compound; space group; system; theory; spin density integrated over the atom's Voronoi cell [electrons]
hexagonal La2O3; P-3m1; vacancy of O next to a vacancy of O, charge +1, spin 1/2, on the O site with 6 La at a mean 2.73 Å and the O site with 4 La at a mean 2.39 Å, about Cs symmetry, nucleus: La with 6 O at 2.35 to 2.71 Å, with the most spin; DD-PBE0 on HSE06 geometries; 0.166